Calculated properties

- Cu (Fm-3m, #225), Ge impurity on the (100) surface, non-reconstructed (9 -1 1) slab, steps ∥ [011], 11.4 Å terraces, 7.6 Å of step per Ge atom, E = 0 for Ge occupying a first-layer Cu lattice site at the terrace center: r2SCAN+rVV10 on rescaled PBEsol geometries (remark: not checked against measurements) site energy E<sub>site</sub> of an impurity substituting for a host Cu atom in the step-edge row -0.19 eV, substitutional site energy at a surface-layer Cu position at the step bottom 0.21 eV, E<sub>site</sub> (solute adatom attached to the step, μ_Cu = E<sub>bulk</sub> per atom) 0.08 eV, site energy of the solute adsorbed on the terrace, with a bulk reservoir for the extra copper atom 0.39 eV
- Mo (Im-3m, #229), Pb impurity on the (110) surface, non-reconstructed (5 4 -1) slab, steps ∥ [1-11], 11.5 Å terraces, 8.1 Å of step per Pb atom, E = 0 for Pb occupying a first-layer Mo lattice site at the terrace center: RPBE on rescaled PBEsol geometries (remark: not checked against measurements; the guest largely left this site as it relaxed) substitutional site energy at a surface-layer Mo position at the step bottom 1.42 eV
- BP (F-43m, #216), Sb_B at the (111) CTB, rotation twin, charge state 0, relative to the same site in the bulk: HSE06 on r2SCAN geometries (VASP) (remark: not checked against measurements; a lower structure may be missing) site energy at 1.0 Å from the fault center toward the anion face (hexagonal stacking) 0.136 eV, E<sub>site</sub> at d = 1.6 Å from the fault center (cation-face side, cubic layer) -0.223 eV
- CdSe (P6<sub>3</sub>mc, #186), Ga substituting for Cd at the I2 intrinsic stacking fault on (0001), net charge +1, measured from its energy in the bulk on whichever side of the polar fault is lower in energy: PBEsol on rescaled r2SCAN geometries (VASP) (remark: not checked against measurements; uncertain by about 0.01 eV from the potential step across the fault) E<sub>site</sub> at d = 0.4 Å from the fault center (cation-face side, cubic layer) 0.019 eV, E<sub>site</sub> (cubic stacking, 3.1 Å from the fault midplane toward the anion face) -0.004 eV